First-principles data

formula, space group, functional, electron effective mass [m_e]
K3PmSm2O6, C2/m, r2SCAN, 0.69
Li3Mg5PbBi3, R3m, r2SCAN+rVV10, 0.28
KAlO2 (potassium aluminate), Fd-3m, r2SCAN, 0.46
LaBO3 (lanthanum borate), Cmcm, r2SCAN, 4.30
C10H8Cl2N2OSV, P-1, r2SCAN+rVV10, 9.30
Na3ScNp2S6, C2/m, r2SCAN, 0.45
AgHfO(PO4), C2/c, r2SCAN, 0.54
C15H11Br2MnN3, C2/c, r2SCAN+rVV10, 13.00
CsAgRuCl6, C2, r2SCAN+rVV10, 23.00
RbGeI2Br, Cm, r2SCAN+rVV10, 0.19
Rb2ZrTiS5, Cmc2_1, r2SCAN+rVV10, 3.50
YI2F, Immm, r2SCAN+rVV10, 0.69
K3Na3ZnF8, R-3m, r2SCAN, 0.59
RbSb(SO4)F2, Pna2_1, r2SCAN, 3.40
RbZnIF2, Cmcm, r2SCAN+rVV10, 0.48
Ca(OH)I·4H2O, P-1, r2SCAN+rVV10, 0.40